Computed values

| Compound | Symmetry | Case | Method | Remark | Result |
|---|---|---|---|---|---|
| the gas-phase ion-pair formation e⁻ + C5F10O → (CF3)2CFC(O)CF2⁺ + F⁻ + e⁻ | - | parent molecule: perfluoro(3-methyl-2-butanone) | r2SCAN-D4//ωB97X-D3(BJ) | not checked against measurements | thermochemical threshold energy at 0 K 10.69 eV |
| 4H-silicon carbide | - | B-vacancy pair (B_Si–V_Si), Si(h)–Si(h) pair, M = 1 μB (q = 0), M = 0 μB (q = -1) | hybrid DFT (HSE06) | the same atoms are lower as another defect; may be a broken-symmetry spin state; the spin is unsure; from an extrapolated curve; such barriers missed their lab check, and real ones can be far lower | classical capture barrier from the configuration-coordinate curves (electron capture at charge 0) 0.75 eV; classical capture barrier from the configuration-coordinate curves (hole capture at charge -1) 0.38 eV |
| gas-phase dissociative electron attachment e⁻ + MgCpBr → MgCp⁻ + Br | - | - | PBE0-D3(BJ)//ωB97X-D3(BJ) | not checked against measurements | thermochemical threshold energy at 0 K 3.29 eV |
| amorphous indium gallium zinc oxide with an atomic ratio of In:Ga:Zn = 3:1:1 | - | H atom (neighbours Zn at 1.78 Å (which has 4 O), In at 1.79 Å (4 O); nearest O at 2.44 and 2.59 Å) at an O vacancy holding two H (charge 0; as two H on metals; the missing O was bonded to 2 In and 2 Zn; nearest metals Zn at 1.9 Å, In at 2.2 Å, Zn at 2.5 Å, In at 2.5 Å and Zn at 3.0 Å) | LAK on r2SCAN geometries | such values missed their lab check, which had only other elements; a learned potential made the glass | quadrupole coupling C_Q of ²H 0.060 MHz; field-gradient asymmetry η 0.41 |
| bare Cu(111) | - | B atom (bonded to 3 Cl, and to 3 Cu of the surface) of intact adsorbed BCl3, coverage 1.14 per nm² | r2SCAN ΔSCF on r2SCAN+rVV10 geometries | not checked against measurements | core-level B 1s binding-energy shift (relative to B bonded to 3 Cl in gaseous BCl3, after adding the adsorbate-free surface's work function) -3.69 eV; initial-state part of the B 1s shift (relative to B bonded to 3 Cl in gaseous BCl3, after adding the adsorbate-free surface's work function) -0.20 eV; final-state (screening) part of the B 1s shift (relative to B bonded to 3 Cl in gaseous BCl3, after adding the adsorbate-free surface's work function) -3.49 eV |
| HfCp(NMe2)3 adsorbed on amorphous Si3N4 with 4.3 NH2 and 4.3 NH per nm² | - | undissociated, 0.86 molecules/nm² | ωB97M-V//r2SCAN+rVV10 | not checked against measurements; one small patch, and a learned potential made the glass; the surface is metastable, as it has a lower form | adsorption energy (negative if bound) -1.15 eV |
| low-density non-crystalline InGaZnO4 (mass density 5.24 g/cm³) | - | O atom (bonded to 2 In and 1 Ga; 2.79 Å from the defect) at an O vacancy holding one H (charge -1; as H on metal; the missing O was bonded to 2 Ga and 1 Zn; nearest metals Zn at 1.5 Å, Ga at 1.7 Å, Ga at 2.1 Å, In at 3.3 Å and In at 3.8 Å) | LAK on r2SCAN geometries | such values missed their lab check; a learned potential made the glass; metals trap two of the electrons, and in HSE06 such forms are almost never as stable as charge +1 | quadrupole coupling C_Q of ¹⁷O 3.29 MHz |
| the aqueous cleavage of the Si-Si bond of Si(OH)3-SiH3 (a cluster model of silicon) by HF | - | no further explicit waters, etchant at 1 mol/L, direct path with no adduct | PBE0-D3(BJ)/SMD//B3LYP-D4 | this method missed its lab check; the change with temperature is unreliable | log10 of the Eyring rate per bond in s⁻¹ (80 °C, 1 mol/L of etchant) -11.7 |
| CH2OH adsorbed on Mo(110) precovered with 2.3 (Cp) per nm² | - | 1.75 nm² cell | optB88-vdW//rev-vdW-DF2 | the same calculation in rev-vdW-DF2 missed its lab check on clean surfaces | formation energy (against CH4(g), H2O(g) and H2(g)) 0.60 eV |
| InF3(01-12) | - | reaction In(hfac)2* + F* → In vacancy + InF(hfac)2(g) at a top In atom (originally bonded to 6 F), 1.17 nm² cell | ωB97M-V//r2SCAN+rVV10 | not checked against measurements; a state may be metastable; crowded by its periodic images | desorption energy of the etch product 3.58 eV |
| N_i in an a-Al2O3 stack between TiN(001) electrodes with 5.2 O/nm² in excess | - | at interface 1, 1.0 Å away from the last atomic plane of the electrode, 8.6×10¹³ cm⁻² | DFT-PBEsol | one site in one model; includes another atom's leaving its site; not checked against measurements | formation energy at the electrode's Fermi level (against N2 molecules) 1.34 eV |
| atomic fluorine adsorbed on Si-terminated Mo5Si3(110) | - | - | rev-vdW-DF2 | this method missed its lab check on binding energies | harmonic free energy of adsorption at 10 Pa (200 °C) -4.03 eV; harmonic free energy of adsorption at 10 Pa (300 °C) -3.82 eV; harmonic free energy of adsorption at 10 Pa (400 °C) -3.61 eV |
| AlCl4 adsorbed on Al-terminated Al3Ti(110) | - | - | rev-vdW-DF2 | this method missed its lab check; some starts fell apart, so it may be short-lived | formation energy (against Al(s), HCl(g) and H2(g)) -6.17 eV |
| gaseous GeEt2 | - | name: diethylgermanium | ωB97M-V without VV10//ωB97X-D3(BJ) | not checked against measurements | mean static electronic polarizability 13.4 Å³ |
| amorphous Al2O3/monolayer MoS2 stack | - | O atom (bonded to 3 Al at 1.82 to 1.88 Å; 6.5 Å into the amorphous Al2O3 from the interface) in a stack | HSE06 on HSE06+D3(BJ) geometries | one small model of the interface | intrinsic-atomic-orbital (IAO) charge of O (ground state) -0.89 e |
| anatase TiO2 with 1 Mg for Ti and 2 Ta for Ti in 16 formula units | - | lowest arrangement found, stress-free, space group P-4m2 | r2SCAN+rVV10 | not checked against measurements | mean bond length of Ti 1.947 Å; effective coordination number of Ti 5.9; mean bond length of Mg 2.021 Å; effective coordination number of Mg 5.7; mean bond length of Ta 1.969 Å; effective coordination number of Ta 5.9 |
| gas-phase reaction Zr(N(CH3)2)4 + cyclo[NHSiH2NHSiH2] → Zr(cyclo[NSiH2NHSiH2])(N(CH3)2)3 + HN(CH3)2 | - | second reactant: a molecular model of a silazane ring of two Si; surface modeled: silicon nitride | r2SCAN-D4//ωB97X-D3(BJ) | not checked against measurements; a structure keeps a stray imaginary mode | reaction enthalpy at 298 K -29.6 kJ/mol |
| a-Al2O3 slab with 7.2 surface OH per nm² | - | H2 adsorbed on a full inhibitor layer of ethanethiol (bound by EtSH + OH* → C2H5S* + H2O; 4.5 per nm²), lateral cell area: 1.11 nm² | r2SCAN+rVV10 | one patch of a glass that a learned potential made; the slab has a lower form | change in the cell's dipole moment on adsorption (positive if its positive end points outward) -0.03 e Å; zero-point correction to the adsorption energy 0.05 eV; harmonic entropy of adsorption (250 °C, 1 bar) -72 J/(mol K) |
| 4-layer stack of MoSi2N4 in AbBcBbA BcCaCcB CaAbAaC AbBcBbA stacking | - | stacking sequence read from the bottom up, capital letters denote anions | optB86b-vdW | not checked against measurements | valence band maximum relative to the vacuum above -5.114 eV; conduction band minimum relative to the vacuum above -3.790 eV |
| zinc substituted for silicon at the Σ11 (113)[1-10] symmetrical tilt grain boundary in fluorite-structured CoSi2 | - | one solute per 0.94 nm² of boundary area | DFT-PBEsol | not checked against measurements | segregation energy from a substitutional site in bulk CoSi2 (negative if bound) (most stable site) -0.97 eV |
| isolated Sc⁰–Bi⁰ atom pair | - | most stable electronic state found, E = 0 for the dissociated atoms | scalar-relativistic Hartree-Fock | not checked against measurements; lacks spin-orbit coupling, which matters here | interaction energy (1.8 Å apart) 11.95 eV; interaction energy (2 Å apart) 5.983 eV; interaction energy (2.2 Å apart) 2.852 eV; interaction energy (2.4 Å apart) 1.245 eV |
| gaseous MoCl(OEt) | - | name: chloro(ethoxo)molybdenum | binary-encounter-Bethe (BEB) theory on Hartree-Fock orbitals with an ωB97M-V threshold | not checked against measurements; Hartree-Fock's electronic state may differ from DFT's | peak total electron-impact ionization cross section 14.7 Å²; electron energy at the peak of the ionization cross section 76 eV |
| hexagonal gallium nitride | - | H interstitial, charge 0, spin 1/2, about C3v symmetry, nucleus: Ga with 4 N at 1.95 to 1.98 Å and 1 H at 2.05 Å, 2.05 Å from the atom with the most spin, mean of 3 alike | r2SCAN on HSE06 geometries | this charge is never the stable one | quadrupole coupling eQVzz/h of ⁶⁹Ga 5.38 MHz; net spin on the atom (in its Voronoi cell) -0.002 electrons |
| the Σ33 (714)[11-2] symmetric tilt grain boundary in CsCl-type NiAl | - | - | RPBE | not checked against measurements | work of separation 2.47 J/m² |
| thermal ALD of Rh on Rh(211) using CpRh(butadiene) followed by H2O | - | doses: 10 Pa for 2 s then 100 Pa for 10 s, with 5 s purges | a mean-field microkinetic model on rev-vdW-DF2 (worse than guessing on published processes) | this model missed its lab check; every site acts as a step edge in the model; the precursor already loosens a ligand as it lands; the model has no sink for the precursor's carbon, so any that stays limits growth; no growth of Rh, with solid C favoured; that may be false, as this functional puts deposition too far uphill | net Rh growth per cycle (100 °C) 0.00 atoms/nm²; net Rh growth per cycle (200 °C) 0.00 atoms/nm² |
| Ruddlesden-Popper Sr4Ti3O10 with 2 Al for Ti and 1 O vacancy in 2 formula units | - | lowest arrangement found, stress-free, space group Amm2, the ideal Ruddlesden-Popper cell's axes a ≤ b | DFT (LDA) | the same calculation in PBEsol on the r2SCAN+rVV10 structure missed its lab check; its symmetry isn't settled | optical permittivity along a 4.93; optical permittivity along b 4.93; optical permittivity along c 4.87 |
| second TS along the Si-N cleavage path for the reaction of HCl with the silicon nitride model cluster Si(NH2)3-NHSiH3 (solvent: water) | - | 3 further explicit waters, etchant at 1 mol/L, its parts already together, associative path; at this point: Si-N breaks | ωB97M-V/SMD//B3LYP-D4 | - | Si-N Wiberg bond order (bond to the leaving group) 0.10; intrinsic atomic orbital charge on the central Si 1.62 e; intrinsic atomic orbital charge on the leaving N -1.01 e |
| AlCl3 adsorbed on the clean α-MoO3(010) surface | - | undissociated, 0.77 molecules/nm² | ωB97M-V//r2SCAN+rVV10 | not checked against measurements; counts from the monomer, though the vapour can be largely dimers | adsorption energy (negative if bound) -1.02 eV |
| one Mo adatom on unsupported monolayer 1H-MoS2 with both S sites of one vertical column occupied by O | - | - | rev-vdW-DF2 on r2SCAN+rVV10 geometries | not checked against measurements; assumes that the spin changes freely | barrier to pass through the sheet from its deepest site 3.50 eV |
| wurtzite Al0.75Sc0.25N with Hf on 18.8% of the cation sites and compensating vacancies on 6.25% of the cation sites | - | stress-free, one quasi-random Al24Sc12Hf9N48 cell | r2SCAN+rVV10 | this method missed its lab check | electromechanical coupling kt² 30.2 % |
| loss of Cl⁻ from MoF2Cl4 on gas-phase electron attachment to leave neutral MoF2Cl3 | - | - | PBE0-D3(BJ)//ωB97X-D3(BJ) | not checked against measurements | thermochemical threshold energy at 0 K -2.05 eV |
| diamond-cubic Ge | Fd-3m | Re on Ge's site, charge -1, no free-carrier scattering, 1e20 defects/cm³ | PBEsol (partly with r2SCAN force constants) + T-matrix and Boltzmann transport | the same calculation in r2SCAN missed its lab check on dopants that give free carriers; the host's gap nearly or wholly closes in this functional | mean phonon-defect scattering rate (0.5 THz) 0.063 ns⁻¹; mean phonon-defect scattering rate (1 THz) 1.8 ns⁻¹; mean phonon-defect scattering rate (1.5 THz) 65 ns⁻¹; mean phonon-defect scattering rate (2 THz) 90 ns⁻¹; mean phonon-defect scattering rate (3 THz) 58 ns⁻¹; mean phonon-defect scattering rate (4 THz) 15 ns⁻¹ |